Computed values

[r2SCAN+rVV10] molybdic oxide-II [P21/m], 2D sheet, 3-layer slab: ionization potential = 8.9 eV; vs measured: MoO3 (Pnma): ionisation energy 9.5 eV
[GGA-PBEsol] (10-10) MoN2V surface [P-3m1], 7.2 Å thick film: DOS within ~0.2 eV of E_F = 0.635 states/eV per atom
[GGA-PBEsol] petříčekite (copper diselenide), (0 1 0) slab, 12.2 Å thick film: DOS within ~0.2 eV of E_F = 0.507 states/eV per atom
[r2SCAN meta-GGA] cubic palladium diselenide, substitutional bromine on the selenium site, 1-in-16 replacement: DOS within ~0.4 eV of E_F = 0.541 states/eV per atom